Calculated properties

formula & space group & case & theory & remark & isotropic part of the surface stress tensor (positive for tension) [N/m] \\
\hline
Bi$_{2}$NdO$_{4}$Cl(102) surface & P4/mmm & top layer O, then O and Bi & r2SCAN & 4f levels left out & 0.9 \\